Calculated properties

At the r²SCAN (our DFT code, unrelaxed) level, the Al_Si defect coordinated to 2 Ge and 2 Si at site 2 in plane 2 of Si0.5Ge0.5/a-Ti0.50(Si,Ge)0.50 junction sample 3 shows a dopant segregation energy referenced to the bulk of -0.403 eV and a ΔSBH for electrons of 0.338 eV.

At the HSE06 (VASP, on relaxed structures, arrangements: 3) level, the As jump along Si(0)-Si(2+)-O in model A of the SiO2/Si(111) interface (entry 8, Si-Si bond length 2.41 Å, Si-O-Si bond angle 130°) at an applied strain of -2.0% shows a formation energy (reference: atom in c-Si) of 2.26 eV and a ΔE of the hop of 0.873 eV.

At the r²SCAN (VASP, relaxed) level, a-Ti0.50Si0.50/Si (contact sample 17, dopant: In_Si, plane 2, site 1, NN: 4 Si) shows a dopant segregation energy referenced to the bulk of -0.828 eV, a ΔSBH for electrons of 0.144 eV and a V_doped − V_undoped of 6.56 Å^3.

According to PET-MAD (a learned potential), O* on Ru_ML/Os/Ru(0001) has an energy of adsorption of oxygen at 1/4 ML surface coverage of -3.38 eV, an O adsorption energy (θ = 1/4 → 1/2 ML) of -3.41 eV, an incremental adsorption energy of O from 1/2 to 1 ML coverage of -2.33 eV and a perpendicular O vibrational frequency at 1/4 ML of 505 cm⁻¹.